Computed values

We ran HSE06 on r2SCAN+rVV10 geometries on a free-standing (0001) film of 2 cation layers cut from hexagonal (P-3m1) La2O3 (indexed with a = 3.9 Å, b = 3.9 Å, c = 6.1 Å, no adsorbates) (remark: this method missed its lab check; the k-mesh can miss a band edge) and found that its ionisation energy (from the bulk band edge, mean of both faces) is 6.70 eV. We ran HSE06 (partly with r2SCAN force constants) + T-matrix and Boltzmann transport on a N_O center in monoclinic gallia (3-fold O site (2 tetrahedral Ga neighbors), q = 0, 1 unpaired e⁻, orientational average) (remark: the same calculation in r2SCAN missed its lab check; leaves out scattering by the defect's spin or reorientation) and found that its lattice thermal conductivity at 300 K (1e17 defects/cm³) is 16.2 W/(m K), its lattice thermal conductivity at 300 K (1e18 defects/cm³) is 16.2 W/(m K), its lattice thermal conductivity at 300 K (1e19 defects/cm³) is 16.2 W/(m K), its lattice thermal conductivity at 300 K (1e20 defects/cm³) is 16.0 W/(m K) and its lattice thermal conductivity at 300 K (1e21 defects/cm³) is 14.5 W/(m K). We ran vdW-DF2 on SiCl4/Ti(0001), clean surface (coverage 0.84 per nm², reacted: split into Si (on Ti) and 4 × Cl (on Ti), 4 Si-Cl bonds opened) (remark: the same calculation in r2SCAN+rVV10 missed its lab check; other products may be lower) and found that its reactive adsorption energy from the gas (negative if exothermic) is -8.41 eV. When dissociative electron capture by gaseous IrH(CO) to give Ir(CO) + H⁻ is calculated with r2SCAN-D4//ωB97X-D3(BJ) (remark: not checked against measurements; includes a large, rough spin-orbit shift), the thermochemical threshold energy at 0 K is 2.12 eV.